DFT results

r²SCAN predicts that Y4CuIn3 (P4/mmm, #123) has a heat of formation of -0.52 eV/atom.